Computed values

r²SCAN gives substitutional N on the C site in hafnium monocarbide (space group I4/mmm) (under +1% of biaxial strain in the (001) plane, 25% N) a density of states N(E) averaged over approximately E_F ± 0.4 eV of 0.157 states/eV per atom.